Calculated properties

r2SCAN gives La2Cu2SbP (P-6m2) an electronic density of states near the Fermi level (within about 0.2 eV) of 0.749 states/eV per atom, a polarization-averaged intraband plasma energy of 3.054 eV, an ab-plane unscreened plasma frequency of 3.457 eV, an ωp ∥ c of 2.021 eV, an orientation-averaged ρλ product of 17.88 10⁻¹⁶ Ω m² and a basal-plane ρλ of 14.75 10⁻¹⁶ Ω m².
LDA gives Mo3V3Ge2Si (P-62m) an electronic density of states near the Fermi level (within about 0.2 eV) of 0.550 states/eV per atom.
PBEsol gives InZr7 (Fm-3m) an electronic density of states near the Fermi level (within about 0.2 eV) of 1.338 states/eV per atom, a shear modulus (VRH average) of 37.69 GPa, a modulus of elasticity (Hill average) of 100.4 GPa, a C11 of 125.7 GPa, a C12 of 86.54 GPa and a C44 of 58.36 GPa.
HSE06 predicts that Mg3Cd (Fm-3m) (on the lattice of Mg3Nd) has an electronic density of states near the Fermi level (within about 0.2 eV) of 0.445 states/eV per atom and a Fermi velocity averaged over the Fermi surface of 13.92 10⁵ m/s.
r2SCAN+SOC predicts that Ga2InSi (Pmmm) (remark: doubtful: the k-mesh, or the interpolation on it, may be too coarse) has an electronic density of states near the Fermi level (within about 0.2 eV) of 0.398 states/eV per atom and a Fermi velocity averaged over the Fermi surface of 9.945 10⁵ m/s.
LDA gives Mn2B (I4/mcm) (at 8 GPa) an electronic density of states near the Fermi level (within about 0.2 eV) of 0.742 states/eV per atom.
PBEsol gives Zr3HfN (Pm-3m) an electronic density of states near the Fermi level (within about 0.2 eV) of 0.825 states/eV per atom, a shear modulus (VRH average) of 80.19 GPa, a modulus of elasticity (Hill average) of 203.6 GPa, a C11 of 235.9 GPa, a C12 of 103.0 GPa and a C44 of 90.92 GPa.
r2SCAN predicts that In2AuTi (P4/mmm) has an electronic density of states near the Fermi level (within about 0.2 eV) of 0.534 states/eV per atom and a Fermi velocity averaged over the Fermi surface of 4.504 10⁵ m/s.
PBEsol gives NiSc2Mg2 (I4/mmm) (+2% biaxial strain in the (001) plane, other dimensions held) an electronic density of states near the Fermi level (within about 0.2 eV) of 0.557 states/eV per atom, an energy relative to the unstrained structure of 6.988 meV atom⁻¹ and a ⟨σ∥⟩ (tension positive) of 2.806 GPa.
r2SCAN gives Cu3Pd (R-3m) an electronic density of states near the Fermi level (within about 0.2 eV) of 0.334 states/eV per atom and a Fermi velocity averaged over the Fermi surface of 8.482 10⁵ m/s.
LDA gives PtIrGeSi (Pmc21) an electronic density of states near the Fermi level (within about 0.2 eV) of 0.147 states/eV per atom.
HSE06 gives In4ZrY (F-43m) an electronic density of states near the Fermi level (within about 0.2 eV) of 0.400 states/eV per atom, a shear modulus (VRH average) of 47.51 GPa, a modulus of elasticity (Hill average) of 118.7 GPa, a C11 of 144.9 GPa, a C12 of 45.73 GPa and a C44 of 46.17 GPa.
HSE06 gives WAl3 (Pmm2) an electronic density of states near the Fermi level (within about 0.2 eV) of 0.252 states/eV per atom and a Fermi velocity averaged over the Fermi surface of 6.333 10⁵ m/s.
HISS gives AlNi4PdP (P4/mmm) an electronic density of states near the Fermi level (within about 0.2 eV) of 0.110 states/eV per atom.
r2SCAN gives Ti4Si3Pd (P4/mmm) an electronic density of states near the Fermi level (within about 0.2 eV) of 0.652 states/eV per atom.
optB86b-vdW predicts that PdHf4 (I4/mmm) has an electronic density of states near the Fermi level (within about 0.2 eV) of 1.058 states/eV per atom.
BEEF-vdW gives AuWTi2 (Ama2) (remark: doubtful: the average over energy may be far from the value at the Fermi level itself, and can even change the other way) an electronic density of states near the Fermi level (within about 0.2 eV) of 0.786 states/eV per atom.
N12-SX predicts that Ag2ZnMg (Fm-3m) has an electronic density of states near the Fermi level (within about 0.2 eV) of 0.229 states/eV per atom and a Fermi velocity averaged over the Fermi surface of 15.25 10⁵ m/s.
optB86b-vdW gives 1T-MnSe2 (P-3m1) (+1.5% biaxial strain in the (0001) plane) an electronic density of states near the Fermi level (within about 0.2 eV) of 0.620 states/eV per atom, a Fermi velocity averaged over the Fermi surface of 2.744 10⁵ m/s, a spin polarization P close to the Fermi level of -26.28 %, a max. atomic spin moment ms of 2.866 μB, an energy relative to the unstrained structure of 1.644 meV atom⁻¹ and a ⟨σ∥⟩ (tension positive) of 0.883 GPa. As measured, unstrained MnSe2 (pyrite, Pa-3) has an ordered moment of 5 μB (for Mn).
r2SCAN predicts that WMgCl6 (R-3) has an electronic density of states near the Fermi level (within about 0.2 eV) of 1.296 states/eV per atom, a shear modulus (VRH average) of 22.21 GPa, a modulus of elasticity (Hill average) of 53.98 GPa, a C11 of 54.36 GPa, a C12 of 11.20 GPa and a C13 of 21.98 GPa.
PBEsol predicts that Ru2Mo (P63/mmc) has an electronic density of states near the Fermi level (within about 0.2 eV) of 0.932 states/eV per atom, a polarization-averaged intraband plasma energy of 6.902 eV, an ab-plane unscreened plasma frequency of 7.110 eV, an ωp ∥ c of 6.468 eV, an orientation-averaged ρλ product of 5.912 10⁻¹⁶ Ω m² and a basal-plane ρλ of 5.523 10⁻¹⁶ Ω m².
WC predicts that Ca3Ba2Ge (R-3m) (remark: doubtful: the average over energy may be far from the value at the Fermi level itself, and can even change the other way) has an electronic density of states near the Fermi level (within about 0.2 eV) of 1.014 states/eV per atom.
HSE06 gives Cu3PdPt2 (P4/mmm) an electronic density of states near the Fermi level (within about 0.2 eV) of 0.373 states/eV per atom.
r2SCAN gives TiZrAs (I4/mmm) an electronic density of states near the Fermi level (within about 0.2 eV) of 0.495 states/eV per atom.
SCAN+rVV10 gives GaCu2Zr (Fm-3m) an electronic density of states near the Fermi level (within about 0.2 eV) of 0.268 states/eV per atom and a Fermi velocity averaged over the Fermi surface of 8.232 10⁵ m/s.
r2SCAN-L predicts that Ti3Zr3Ge2As (P-62m) (+2% biaxial strain in the (0001) plane) has an electronic density of states near the Fermi level (within about 0.2 eV) of 0.397 states/eV per atom.
PBEsol gives Ga5N2P2As (R3m) an electronic density of states near the Fermi level (within about 0.2 eV) of 0.052 states/eV per atom.
SCAN predicts that Ti2NiAg (Fm-3m) has an electronic density of states near the Fermi level (within about 0.2 eV) of 1.594 states/eV per atom and a Fermi velocity averaged over the Fermi surface of 2.368 10⁵ m/s.
HSE06 predicts that Pt3Cd (Cmmm) (on the lattice of Pt3In) has an electronic density of states near the Fermi level (within about 0.2 eV) of 0.592 states/eV per atom and a Fermi velocity averaged over the Fermi surface of 5.337 10⁵ m/s.
PBEsol+SOC predicts that PbSi3Ge4 (P3m1) has an electronic density of states near the Fermi level (within about 0.2 eV) of 0.159 states/eV per atom.
r2SCAN predicts that NiIrMnTa (Pmmm) (on the lattice of VMnIrNi) has an electronic density of states near the Fermi level (within about 0.2 eV) of 0.495 states/eV per atom, a Fermi velocity averaged over the Fermi surface of 4.488 10⁵ m/s, a spin polarization P close to the Fermi level of -60.24 % and a max. atomic spin moment ms of 2.918 μB.
HISS predicts that PbC2Si5 (Cm) has an electronic density of states near the Fermi level (within about 0.2 eV) of 0.211 states/eV per atom.